DFT results

r2SCAN+U run on Ag2NiF8 (P21/c, #14) finished: minimum silver–fluorine bond distance d_min = 1.91 Å, minimum nickel–fluorine bond distance d_min = 1.96 Å
r2SCAN+U run on LiNiInF6 (P42nm) finished: net magnetization = 0.00 Bohr magnetons per atom
r2SCAN+rVV10 run on K2NaPuCl6 (P21/c) finished: minimum plutonium–chlorine bond distance d_min = 2.70 Å, minimum sodium–chlorine bond distance d_min = 2.74 Å, minimum potassium–chlorine bond distance d_min = 3.10 Å
DFT-r2SCAN run on La2Co2Zn15 (R-3m, #166) finished: mean atomic volume = 15.9 Å³/atom